Simulation summary

Q: What does PBEsol give for LaScFe4 (F-43m, #216) (uniaxial strain ε = +2% along [001])?
A: The density is 7.543 g/cm³, the mean distance to the nearest neighbour is 2.622 Å, the shortest distance from Fe to its first shell of neighbours is 2.470 Å, the longest distance from Fe to its first shell of neighbours is 2.538 Å and the mean transverse strain is -0.697 %.